formula	space group	system	theory	remark	result
PbN3Br	Pnma	O substituting for N (site 3 of 3), 1 in 24	r2SCAN+rVV10	-	substitution energy E_sub 0.52 eV
Sr2N2Cl(010) surface	C2/c	8.1 Å slab	r2SCAN+SOC	-	electron affinity χ 1.29 eV
Sr2SnO4	P42/ncm	Ge substituting for Sn, 1 in 4	TM	doubtful: it includes the strain energy of another functional's geometry	substitution energy E_sub -0.06 eV
stannite Cu2CdSiTe4	-	Bi-on-Te substitution, 1-in-16 replacement	r²SCAN	-	a-axis lattice constant 6.139 angstrom; lattice parameter c 11.94 angstrom; doped-site bond distance d_avg, averaged over the 4 nearest neighbours 2.695 angstrom; relative change in volume per atom 0.453 %
Ru2Co(11-20) surface	P-6m2	4.0 Å slab	HSE	doubtful: it includes the strain energy of another functional's geometry	E_surf 2.58 J/m2
K2Ti2O5	C2/m	P substituting for O (next to 1 Ti), 1 in 20	BEEF-vdW	doubtful: it includes the strain energy of another functional's geometry	substitution energy E_sub 5.72 eV
EuCdSn	P63mc	(10-10) surface, 4.2 Å film	r²SCAN	doubtful	near-Fermi-level density of states (DOS, window half-width ≈ 0.2 eV) 1.203 states/eV per atom
NbV2(10-10) surface	P63/mmc	4.4 Å slab	GGA-PBEsol	-	near-Fermi-level density of states (DOS, window half-width ≈ 0.2 eV) 1.760 states/eV per atom
Ti2SiAs3	P-4m2	Ta-on-Ti substitution, 1-in-8 replacement	r²SCAN	-	a-axis lattice constant 3.530 angstrom; lattice parameter c 7.804 angstrom; doped-site bond distance d_avg, averaged over the 9 nearest neighbours 2.709 angstrom; relative change in volume per atom 0.442 %
W6PdIr	Pm-3	-	HSE	-	near-Fermi-level density of states (DOS, window half-width ≈ 0.4 eV) 0.717 states/eV per atom
W4MoO12	I4/mmm	neutral O interstitial, simulation box of 34 atoms	LDA	-	near-Fermi-level density of states (DOS, window half-width ≈ 0.4 eV) 0.374 states/eV per atom; degree of spin polarisation around EF -8.81 %; maximum site-projected spin moment 1.131 μ_B
FeCoPtNi	I-4m2	-	r²SCAN	-	E_f -0.17 eV/atom
ordered TiPtSe0.5S1.5Te2	P1	-	r2SCAN+rVV10	-	V/N 23.2 Å^3/atom
Ca5Ir3O12	P-62m	Zr substituting for Ca (7-fold site), 1 in 10	HSE	doubtful: the average over energy may be far from the value at the Fermi level itself, and can even change the other way	near-Fermi-level density of states (DOS, window half-width ≈ 0.4 eV) 0.294 states/eV per atom
TaW5Mo6(001) surface	Immm	20.1 Å slab	r²SCAN	-	work function 4.67 eV
TaNiGa	P-62m	(10-10) surface, 21.7 Å film	r2SCAN+rVV10	-	E_surf 3.04 J/m2
ordered Ba0.5Sr0.5MnF6	R-3m	-	r²SCAN	-	net spin moment 0.38 μB per atom
Li2Cu2TiS4	I-42m	-	MACE-MPA-0 (machine-learned potential)	without LO-TO splitting	ω_max(Γ) 420 1/cm
TaNb2C2(11-20) surface	R-3m	9.4 Å slab	PET-OMat-S (machine-learned potential)	-	E_surf 2.97 J/m2
Ga2Al5P5As2	Cm	-	PET-OMat-S (machine-learned potential)	-	Hill-averaged shear modulus GH 45.04 GPa; Hill-averaged Young's modulus 112.8 GPa; Poisson's ratio νH in the Hill approximation 0.252; Vickers hardness HV from an empirical formula 6.801 GPa
ScHf2Si2(100) surface	P4/mbm	3.5 Å slab	r²SCAN	-	E_surf 2.27 J/m2
HfMo2N3(10-10) surface	P6322	8.7 Å slab	HSE	doubtful: it includes the strain energy of another functional's geometry	E_surf 2.48 J/m2
L12 TaRh3	Pm-3m	Li substituting for Rh, 1 in 24	GGA-PBEsol	-	near-Fermi-level density of states (DOS, window half-width ≈ 0.4 eV) 0.623 states/eV per atom
VSn3Se8	P-3m1	-	BEEF-vdW	-	computed band gap Eg 0.00 eV
Hf2ZrTiS8	P3m1	neutral S vacancy (site 8 of 8), 36-atom cell	rVV10	doubtful	net spin magnetic moment per cell 0.160 μ_B; maximum site-projected spin moment 0.023 μ_B
ordered Ba0.25Sr0.75ZrO3	Pm	-	r²SCAN	-	a-axis lattice constant 5.841 angstrom; lattice parameter b 8.257 angstrom; lattice parameter c 5.862 angstrom
Ge3Sb2SeTe5	Cm	neutral Ge vacancy (site 1 of 3), simulation box of 33 atoms	r2SCAN+rVV10	-	near-Fermi-level density of states (DOS, window half-width ≈ 0.4 eV) 0.271 states/eV per atom
BaRuAs	P4/nmm	-	r²SCAN	-	elastic constant C33 31.75 GPa; elastic constant C44 5.04 GPa; Poisson's ratio νH in the Hill approximation 0.260
ordered W0.5Mo0.5(111) surface	Fd-3m	3.6 Å slab	r²SCAN	-	E_surf 3.69 J/m2
Ti4AuSbN2	P-6m2	-	HSE12	-	near-Fermi-level density of states (DOS, window half-width ≈ 0.4 eV) 0.502 states/eV per atom
K2IrBr6	C2/m	(001) surface, 5.9 Å film	LDA	-	near-Fermi-level density of states (DOS, window half-width ≈ 0.2 eV) 0.877 states/eV per atom; degree of spin polarisation around EF -47.90 %; maximum site-projected spin moment 0.487 μ_B
HfCoAl2	Cmcm	(001) surface, 6.6 Å film	PBEsol+DMFT	-	largest persistent d-electron local moment in the paramagnet 0.132 μ_B; maximum short-time (τ = 0) d-shell moment 1.413 μ_B; quasiparticle mass enhancement 1.117